DFT results

* bare TiN(100), reaction Mo(CO)6 → MoC6O6* (in which its C bonds to the surface's N), 1.16 nm² cell: rev-vdW-DF2//r²SCAN+rVV10 (remark: r2SCAN+rVV10 missed its lab check on barriers) activation barrier from the adsorbed state 0.63 eV, apparent activation energy relative to the separated reactants -0.47 eV
* Ru(0001)-(1×1)-H with H in fcc sites, reaction Hf(MeCp)2Me(OMe) → Hf(MeCp)2(OMe)* + Me* (Hf(MeCp)2Me(OMe) = methoxo(methyl)bis(methylcyclopentadienyl)hafnium), 1.01 nm² surface unit cell: r²SCAN+rVV10 (remark: this method missed its lab check on barriers; crowded by its periodic images; from a constrained structure, not a true saddle) activation barrier from the adsorbed state 0.88 eV